Task: estimate the DFT (r2SCAN) result for Sc3PTe2 in C2/c.
Answer: average QTAIM atomic volume of Sc 11.9 Å^3, average QTAIM atomic volume of P 30.2 Å^3 and average QTAIM atomic volume of Te 36.5 Å^3

Task: estimate the DFT (r2SCAN) result for CaHf2TeO8 in Cmmm.
Answer: average QTAIM atomic volume of Ca 11.1 Å^3, average QTAIM atomic volume of Hf 10.3 Å^3, average QTAIM atomic volume of Te 8.4 Å^3 and average QTAIM atomic volume of O 13.9 Å^3

Task: estimate the DFT (r2SCAN) result for FeScB4 in Pbam.
Answer: average QTAIM atomic volume of Sc 9.1 Å^3, average QTAIM atomic volume of Fe 9.3 Å^3 and average QTAIM atomic volume of B 8.2 Å^3

Q: What does r2SCAN+rVV10 give for CPO2NF2 in I-4?
A: The average QTAIM atomic volume of C is 4.9 Å^3, the average QTAIM atomic volume of P is 2.9 Å^3, the average QTAIM atomic volume of O is 19.0 Å^3, the average QTAIM atomic volume of N is 17.3 Å^3 and the average QTAIM atomic volume of F is 15.2 Å^3.

Task: estimate the r2SCAN+rVV10 result for C32H24Br4N8O10Zn in P-1.
Answer: average QTAIM atomic volume of Zn 9.0 Å^3, average QTAIM atomic volume of C 9.2 Å^3, average QTAIM atomic volume of O 16.5 Å^3, average QTAIM atomic volume of N 14.1 Å^3, average QTAIM atomic volume of H 4.6 Å^3 and average QTAIM atomic volume of Br 33.5 Å^3

Q: What does DFT (r2SCAN) give for Nb2P4O15 in P-1?
A: The average QTAIM atomic volume of Nb is 9.5 Å^3, the average QTAIM atomic volume of P is 2.8 Å^3 and the average QTAIM atomic volume of O is 16.9 Å^3.

Task: estimate the DFT (r2SCAN) result for KPuN2 in R-3m.
Answer: average QTAIM atomic volume of K 19.4 Å^3, average QTAIM atomic volume of Pu 16.6 Å^3 and average QTAIM atomic volume of N 15.8 Å^3

Task: estimate the DFT (r2SCAN) result for Zn3Cu4Ni in Immm.
Answer: average QTAIM atomic volume of Ni 12.5 Å^3, average QTAIM atomic volume of Cu 12.0 Å^3 and average QTAIM atomic volume of Zn 11.7 Å^3